First-principles data

Crystal & Symmetry & Case & Functional & Remark & ¹¹B→¹⁰B isotope shift of the harmonic frequency for the defect's B atom [1/cm] & Harmonic wavenumber shift Δν for ¹⁵N-for-¹⁴N substitution at one nitrogen atom 1.65 Å from the defect's boron [1/cm] \\
\hline
wurtzite gallium nitride & P6_3mc & B–As complex (B(Ga)–As(N)), charge 0, Cs symmetry, local vibrational mode: the 2nd highest of 5 & r2SCAN meta-GGA & may lie within the host's longitudinal optical band & 14.0 & -3.7 \\